Compound; Space group; Case; Method; Remark; Result; measured
tetragonal SRO; #140; Be_{Ru} center, 1 out of 8; r2SCAN; -; "unit-cell parameter a 5.473 angstrom; c 7.937 angstrom; average bond length at the dopant site (6 nearest neighbors) 1.938 angstrom; volume change per atom -2.012 %"; -
Y6BiSe5; #12; -; r2SCAN; -; "unit-cell parameter a 7.166 angstrom; unit-cell parameter b 12.42 angstrom; c 7.204 angstrom"; -
PbO2; Pnma; (001) surface, 8.5 Å film; PBEsol; doubtful: the cells may differ in a second way, such as a distortion that only some of them made, so their differences needn't come from the stated change; calculated VBM–CBM gap 0.42 eV; bulk PbO2 (β, P42/mnm): optical gap = 1.7 eV
InGaS2Se; Cmc21; sheet, 2 layers; PET-OMAD-S+D3(BJ) (machine-learned potential); -; cleavage energy 0.51 J/m^2; -
(10-11)-oriented TiCo6Si6 surface; #191; 10.9 Å thick layer; PBEsol; -; work function Φ 5.07 eV; -
Y5CuTe4; #87; Ag_{Cu} center, 1 out of 4; r2SCAN; -; "unit-cell parameter a 9.660 angstrom; c 6.125 angstrom; average bond length at the dopant site (6 nearest neighbors) 2.993 angstrom; volume change per atom 0.424 %"; -
Nb3Au; Pm-3n; La substituting for Nb, 4.17% La; r2SCAN; -; electronic density of states near the Fermi level (within about 0.4 eV) 1.026 states/eV per atom; -
GeSi3C3Sn; #6; Sn_{Ge}[0] center, pure-element reservoirs, 32-atom supercell; MS-PBEl; doubtful: it includes the strain energy of another functional's geometry; ΔEf 2.06 eV; -
YScTa2O8; #5; P_{O} center (site 4 of 4), 1 out of 16; DD-r2SCANH; -; "calculated highest occupied to lowest unoccupied eigenvalue gap 2.236 eV; net μ_spin per cell 1 μB; largest on-site spin moment 0.354 μB"; -
BaScAu; #129; -; HSE06; doubtful: it includes the strain energy of another functional's geometry; formation enthalpy -0.48 eV per atom; -
Ba3Mg2Al7; #12; V_{Mg}[0] center, 36 atoms/cell; HSE06; -; electronic density of states near the Fermi level (within about 0.4 eV) 0.396 states/eV per atom; -
(100)-oriented CaRuCuSi2 surface; #119; 8.0 Å thick layer; HSE06; -; electronic density of states near the Fermi level (within about 0.2 eV) 0.411 states/eV per atom; -
strontium orthostannate; #70; -; MACE-MPA-0 (machine-learned potential); -; mean atomic volume 18.1 Å³/atom; -
MgMoF5; C2/c; neutral F vacancy (site 3 of 3), 28-atom cell; r2SCAN; not the ground state; "net μ_spin per cell 13 μB; largest on-site spin moment 2.276 μB"; -
Nb3Se4; P63/m; Li substituting for Nb, 1 in 12; SOGGA; doubtful: it includes the strain energy of another functional's geometry; substitutional energy 0.41 eV; -
ordered Cd0.625Zn0.375S; #156; In_{Cd} center (site 2 of 5), 1 out of 15; MS-PBEl; doubtful: it includes the strain energy of another functional's geometry; substitutional energy 1.07 eV; -
(010)-oriented V5Ir surface; #65; 6.2 Å thick layer; r2SCAN+SOC; -; electronic density of states near the Fermi level (within about 0.2 eV) 1.309 states/eV per atom; -
DyAu2Al2; P4/nmm; -; PET-OMat-S (machine-learned potential); -; "C44 35.43 GPa; polycrystalline Poisson's ratio ν (Hill average) 0.387; polycrystalline longitudinal elastic wave velocity vl 3.594 km s⁻¹; speed of sound (shear waves, polycrystal) 1.541 km s⁻¹; Debye temperature from elastic wave velocities 191.8 K"; -
Sr3VPO8; #160; -; PET-OMAD-S (machine-learned potential); -; mean atomic volume 13.2 Å³/atom; -
TiTaMo2; P4mm; (110) surface, 8.9 Å film; PBEsol; -; work function Φ 4.59 eV; -
FeIr2Rh; -; (100)-oriented film, t_film ≈ 8 Å, surface ∥ parent {110}_tet, Co replacing the outermost Fe; PBEsol; -; "electronic density of states near the Fermi level (within about 0.2 eV) 1.420 states/eV per atom; spin polarisation in the vicinity of the Fermi level -11.03 %; largest on-site spin moment 2.511 μB"; -
(100)-oriented CaMnNiP2 surface; #119; 3.8 Å thick layer; rMS-RPBEl; doubtful: it includes the strain energy of another functional's geometry; surface energy per unit area 1.13 J/m^2; -
(10-11)-oriented AlB2-type hafnium diboride surface; -; 10.6 Å thick layer; HSE03; -; calculated VBM–CBM gap 0.00 eV; bulk HfB2 (P6/mmm): band gap = 0 eV (a metal, no gap)
ordered PtNiGe0.5Si0.5; #99; Pd_{Ni} center, 1 out of 8; optB88-vdW; -; electronic density of states near the Fermi level (within about 0.4 eV) 0.223 states/eV per atom; -
Sr2IrCoSi2; #115; Ru_{Ir} center, 1 out of 4; MS1; -; electronic density of states near the Fermi level (within about 0.4 eV) 0.518 states/eV per atom; -
LaZr7Si4; C2; middle pair; PBEsol; -; "electronic density of states near the Fermi level (within about 0.4 eV) 0.685 states/eV per atom; energy change ΔE on forming the pair from isolated defects -0.204 eV"; -
barium stannate; #148; V_{Ba}[0] center, 40 atoms/cell; LDA; -; "net μ_spin per cell 2 μB; largest on-site spin moment 0.219 μB"; -
GaAlS2Se; #8; -; HSE06; -; calculated lowest direct bandgap 3.074 eV; -
cubic scandium fluoride; -; -; r2SCAN; doubtful; effective mass of electrons 1.65 m_0; -
antimony trisulfide; #14; isolated sheet, 2L; rVV10; -; calculated lowest direct bandgap 1.483 eV; bulk Sb2S3 (Pnma): smallest direct gap = 1.72 eV (single crystal, optical absorption)
(10-11)-oriented Ir2Cu3 surface; #166; 4.6 Å thick layer; HSE06; doubtful: it includes the strain energy of another functional's geometry; surface energy per unit area 2.24 J/m^2; -
(010)-oriented YbNiC2 surface; #38; 4.5 Å thick layer; PBEsol; -; magnetic moment 0.00 μ_B/atom; -